| crystal | space group | case | method | remark | net moment [μB per atom] |
|---|---|---|---|---|---|
| Co6Sc4TiV | C2/m, No. 12 | - | r²SCAN+rVV10 | doubtful | 0.28 |
| AgAsCuO4 | I-4, No. 82 | +3% shear strain between [100] and [001] | PBEsol | - | 0.13 |